GeSi3 [P-4m2], Pd on Si's site, an ordered alloy, on the 1c site with 4 Si neighbours at a mean 2.36 Å / r2SCAN / shortest Pd–Si separation, defect charge -1: 2.32 angstrom / off-centre displacement of the Pd atom at charge -1: 0.18 angstrom